Simulation summary

Formula	Symmetry	Method	Result
TiWTe4	Pmn21	r2SCAN+rVV10	E_f -0.35 eV per atom
Ba2Fe2GeO7	P2_12_12_1	r2SCAN+U	computed smallest direct gap 2.97 eV
BeGa2SiN4	I-42m	r²SCAN	G 139 GPa; Young's modulus 343 GPa
ordered GeTe0.5Se0.5	R3m	HSE	computed bandgap energy 0.57 eV